Calculations on the (010) intermetallic MoCr surface (Cmmm) (6.4 Å thick) with DFT-LDA (remark: doubtful: it includes the strain energy of another functional's geometry) yield an E_surf of 3.3 J/m². With DFT (r2SCAN), we obtain for Ni substituting for Pd (14-fold site) in Mg2Pd4In3 (P-3m1) (1 in 16) a ΔE_sub of 1.0 eV. With DFT (PBEsol), we obtain for the (10-10) intermetallic LaAg3Zn2 surface (P6_3/mmc) (3.9 Å thick) an E_surf of 1.1 J/m². With MACE-MPA-0 (machine-learned potential), we obtain for the (10-10) surface of CuPd6AuSn4 (P-3m1) (7.8 Å film) an E_surf of 0.8 J/m².